First-principles data

compound & space group & system & method & remark & result & measured \\
\hline
Bi2Te3 & - & sheet & PET-OMat-S (machine-learned potential) & without LO-TO splitting & highest Γ-point phonon frequency 137 1/cm & - \\
cubic MnFeNi$_4$O$_8$ & F$\bar{4}$3m, No. 216 & - & PBE+U & - & maximum local spin moment 4.230 Bohr magnetons & - \\
Li2TaVO6 & R-3 & on the lattice of Li2TaPO6 & GGA-PBE & - & average nearest-neighbor distance ⟨d$_{NN}$⟩ 1.860 Å; average V-site bond length (6 nearest neighbors) 1.845 Å & - \\
Cd3F2Br2Cl2 & Fmmm & +0.5% uniaxial strain along [001] & GGA-PBE & - & longest F bond length in the first coordination shell 2.155 Å; mean lateral strain ε$_{lat}$ -0.129 % & - \\
Ti3Co3Ge2Si & P-62m & -0.5% biaxial strain in the (0001) plane & GGA-PBE & doubtful: the average over energy may be far from the value at the Fermi level itself, and can even change the other way & DOS within ~0.2 eV of E$_F$ 0.817 states/eV per atom & - \\
tetragonal Pb$_3$HfTi$_2$O$_9$ & P4/mmm, No. 123 & - & MACE-MPA-0 (machine-learned potential) & without LO-TO splitting & highest Γ-point phonon frequency 767 1/cm & - \\
monoclinic Mn$_5$FeGa$_2$O$_{12}$ & Cm, No. 8 & - & PBE+U & - & formation energy -1.91 eV atom⁻¹ & - \\
hexagonal MnSb & P6$_3$/mmc, No. 194 & input structure: wurtzite (B4) & GGA-PBEsol & - & crystallographic density D$_x$ 5.936 g/cc; average nearest-neighbor distance ⟨d$_{NN}$⟩ 2.663 Å; cell parameter a 4.613 Å; c-axis lattice parameter 5.365 Å; closest interatomic contact involving manganese 2.663 Å & density = 6.9 g/cm³, a = 4.14, c = 5.789 Å (NiAs type, 298 K) \\
BiScO3 & R3m & at 2.5 GPa & r²SCAN & - & calculated minimum direct band gap 3.754 eV & - \\
beta-Si$_3$N$_4$ & - & - & r2SCAN+D4 & - & calculated E$_g$ 5.01 eV & Si3N4 (amorphous): band gap = 5.0 eV (approximate value) \\
tetragonal CuCoNbO$_4$ & P4$_1$22, No. 91 & - & PBE+U & - & formation energy -1.97 eV atom⁻¹ & - \\
monoclinic MnCr$_2$Se$_4$ & C2/m, No. 12 & same cell size and shape as MnCr$_2$S$_4$ & GGA-PBEsol & - & net spin moment 0.05 μB/atom & - \\
trigonal Ga$_2$SiTe & P3m1, No. 156 & (0001) in-plane biaxial strain of +2% & PBE+D3(BJ) & without LO-TO splitting & highest Γ-point phonon frequency 355 1/cm & - \\
rhombohedral WTi$_3$C$_4$ & R$\bar{3}$m, No. 166 & (10$\bar{1}$0) in-plane biaxial strain of -0.8% & PET-OMAD-S (machine-learned potential) & - & E$_{strained}$ − E$_{unstrained}$ 2.110 meV/atom; half-trace of the in-plane stress tensor (compression negative) -4.295 GPa & - \\
cubic ordered Ba$_{0.5}$Sr$_{0.5}$Zr$_{0.5}$Ti$_{0.5}$O$_3$ & F$\bar{4}$3m, No. 216 & - & SevenNet-l3i5+D3(BJ) (machine-learned potential) & - & formation energy -3.25 eV atom⁻¹ & - \\
half-Heusler TaFeSb & - & - & GGA-PBEsol & - & formation energy -0.36 eV atom⁻¹ & - \\
orthorhombic HfZr$_2$Ta$_3$N$_6$ & Pmm2, No. 25 & - & GGA-PBE & - & crystallographic density D$_x$ 12.05 g/cc; average nearest-neighbor distance ⟨d$_{NN}$⟩ 2.229 Å; cell parameter a 3.179 Å; cell parameter along the b axis 4.487 Å; c-axis lattice parameter 9.544 Å; average Zr-site bond length (6 nearest neighbors) 2.258 Å & - \\
cubic CsRbTeI$_6$ & F$\bar{4}$3m, No. 216 & - & HSE & - & calculated E$_g$ 1.79 eV & - \\
orthorhombic PbMg$_2$SeTe$_2$ & Imm2, No. 44 & uniaxial [010] strain of +1% & HSE06@PBE & - & calculated minimum direct band gap 2.179 eV & - \\
orthorhombic Ba$_2$SrZr$_3$O$_9$ & Cmmm, No. 65 & - & GGA-PBE & doubtful & hole eff. mass (directional harmonic avg.) 1.183 m_e & - \\
AlBN2 & R3m & at 2.5 GPa & DFT-LDA & - & calculated minimum direct band gap 3.870 eV & - \\
cubic Au$_2$S & Pn$\bar{3}$m, No. 224 & at a pressure of 1.5 GPa & HSE & - & calculated E$_g$ 2.84 eV & - \\
monoclinic TaCl$_5$ & P2$_1$/c, No. 14 & - & PBE+D3(BJ) & - & formation energy -1.41 eV atom⁻¹ & TaCl5 (monoclinic, C2/m): formation enthalpy = -859 kJ/mol (298 K) \\
cubic Ni$_3$Si & Pm$\bar{3}$m, No. 221 & (111) in-plane biaxial strain of +1.2% & GGA-PBEsol & - & mean magnitude of the group velocity on the Fermi surface 1.657 10⁵ m/s; E$_{strained}$ − E$_{unstrained}$ 4.223 meV/atom; half-trace of the in-plane stress tensor (compression negative) 5.444 GPa & - \\